First-principles data

- B1 MgO, V_O-Ga_Mg associate, charge state -1: r²SCAN (remark: such values missed their lab check, which had only other elements; the frozen core may make Mg's shifts 10 to 20% too large) initial-state Mg 2p binding-energy shift from the perfect crystal (mean over 4 atoms 2.3 Å from the defect's centre) -0.25 eV, initial-state Mg 2p binding-energy shift from the perfect crystal (one atom 3.1 Å from the defect's centre) -0.52 eV, initial-state Mg 2p binding-energy shift from the perfect crystal (mean over 4 atoms 3.2 Å from the defect's centre) -0.27 eV, initial-state Mg 2p binding-energy shift from the perfect crystal (mean over 2 atoms 4.4 Å from the defect's centre) -0.59 eV, initial-state Mg 2p binding-energy shift from the perfect crystal (one atom 5.4 Å from the defect's centre) -0.65 eV